DFT-r2SCAN predicts that a defect pair of a germanium atom occupying a silicon lattice site and interstitial oxygen in low quartz (SiO2) (charge -1, C1 symmetry, atom: the defect's O, with 1 Si, 1 Ge and 1 O as neighbours) has an on-site IFC along the stiffest principal axis (rest of the lattice fixed) of 21.5 eV/Å², a middle eigenvalue of the on-site force-constant matrix with all other atoms held fixed of 19.3 eV/Å² and a lowest eigenvalue of the single-atom Hessian (all other atoms frozen) of 4.62 eV/Å².

DFT-r2SCAN predicts that a defect pair of a vacancy on the oxygen sublattice and the hydrogen interstitial in monoclinic HfO2 (P21/c) (charge +1, at a 3-fold site of O, C1 symmetry, atom: the defect's H, with 3 Hf and 2 O as neighbours) (remark: the H fills the vacancy) has an on-site IFC along the stiffest principal axis (rest of the lattice fixed) of 6.61 eV/Å², a middle eigenvalue of the on-site force-constant matrix with all other atoms held fixed of 4.44 eV/Å², a lowest eigenvalue of the single-atom Hessian (all other atoms frozen) of 2.10 eV/Å² and a harmonic zero-point energy difference (H minus D) of 57 meV.

DFT-r2SCAN predicts that a defect pair of gold at a substitutional site and boron at a substitutional site in Si (charge +1, C3v symmetry, atom: the defect's B, with 3 Si and 1 Au as neighbours) has an on-site IFC along the stiffest principal axis (rest of the lattice fixed) of 11.6 eV/Å², a middle eigenvalue of the on-site force-constant matrix with all other atoms held fixed of 11.6 eV/Å² and a lowest eigenvalue of the single-atom Hessian (all other atoms frozen) of 7.68 eV/Å².

DFT-r2SCAN gives interstitial O in α-Al2O3 (R-3c) (charge +1, C1 symmetry, atom: the defect's O, with 1 O and 1 Al as neighbours) an on-site IFC along the stiffest principal axis (rest of the lattice fixed) of 39.8 eV/Å², a middle eigenvalue of the on-site force-constant matrix with all other atoms held fixed of 21.2 eV/Å² and a lowest eigenvalue of the single-atom Hessian (all other atoms frozen) of 8.84 eV/Å².